{"formula": "TiGa", "sg": "#38", "xc": "WC", "electronic DOS in a window of about ±0.2 eV centered on the Fermi energy [states/eV per atom]": 0.972}